{"compound": "wurtzite ZnO with Li on 8.33% of the cation sites and Al on 8.33% of the cation sites", "system": "stress-free, one quasi-random Zn40Li4Al4O48 cell, single domain", "method": "GGA-PBEsol", "remark": "not checked against measurements", "elastic constant C11 [GPa]": 190, "elastic constant C12 [GPa]": 110, "elastic constant C13 [GPa]": 94, "elastic constant C33 [GPa]": 188, "elastic constant C44 [GPa]": 37}
{"compound": "hexagonal NbAu2 intermetallic", "space_group": "P6/mmm, hexagonal", "method": "RPBE + Boltzmann transport", "remark": "the same calculation in r2SCAN missed its lab check; the lattice has imaginary phonons at 295 K in one or more functionals", "phonon-limited resistivity at 673 K (along a) [μΩ cm]": 73.3, "phonon-limited resistivity at 673 K (along c) [μΩ cm]": 37.7, "phonon-limited resistivity at 673 K (averaged over directions) [μΩ cm]": 55.8}